[DD-PBE0 on HSE06 geometries] quartz (O2Si) (space group P3_221), Cu in an interstitial position neighboring substitutional C on the O site (Cu_i–C_O), charge +2, spin 1/2, about C1 symmetry, nucleus: Si with 3 O at 1.57 to 1.68 Å and 1 C at 1.84 Å, 1.84 Å from the atom with the most spin (remark: may be spin-contaminated; the isotropic part lacks core polarization): ²⁹Si isotropic hyperfine coupling constant = 32.2 MHz, A_dip(²⁹Si) (A∥ = A_iso + 2A_dip) = -2.71 MHz
[DD-PBE0 on HSE06 geometries] 4H-SiC (space group P63mc), O on C's site next to Si on C's site, 4H polytype, charge +1, spin 1/2, on the hexagonal site of C and the quasi-cubic site of C, about Cs symmetry, nucleus: Si with 4 C at 1.86 to 1.90 Å, 3.1 Å from the atom with the most spin, mean of 2 alike (remark: this charge is never the stable one; the isotropic part lacks core polarization): ²⁹Si isotropic hyperfine coupling constant = -16.5 MHz, A_dip(²⁹Si) (A∥ = A_iso + 2A_dip) = -0.96 MHz
[HSE] diamond cubic Si, Cr in an interstitial position neighboring an In substitutional (Cr_i–In_Si), charge 0, spin 5/2, about C3v symmetry, nucleus: Si with 4 Si at 2.32 to 2.36 Å, 4.82 Å from the atom with the most spin, mean of 3 alike (remark: the isotropic part lacks core polarization): ²⁹Si isotropic hyperfine coupling constant = -5.71 MHz, A_dip(²⁹Si) (A∥ = A_iso + 2A_dip) = -0.32 MHz
[HSE] sinoite (N2OSi2), substitutional Co on the Si site (CoSi), charge 0, spin 5/2, about C1 symmetry, nucleus: Si with 1 O at 1.62 Å and 3 N at 1.71 to 1.73 Å, 2.98 Å from the atom with the most spin (remark: the isotropic part lacks core polarization): ²⁹Si isotropic hyperfine coupling constant = -1.22 MHz, A_dip(²⁹Si) (A∥ = A_iso + 2A_dip) = -0.66 MHz
[r2SCAN on HSE06 geometries] zincblende Si0.5Ge0.5, Zn in an interstitial position (Zn_i), an ordered alloy, charge +1, spin 1/2, about Td symmetry, nucleus: Si with 4 Ge at 2.41 to 2.47 Å and 1 Zn at 2.50 Å, 2.5 Å from the atom with the most spin, mean of 4 alike (remark: the isotropic part lacks core polarization): ²⁹Si isotropic hyperfine coupling constant = -53.5 MHz, A_dip(²⁹Si) (A∥ = A_iso + 2A_dip) = 1.18 MHz